Calculated properties

| compound | method | theoretical bandgap [eV] |
|---|---|---|
| LiCrGe2O6 pyroxene | BLYP | 1.88 |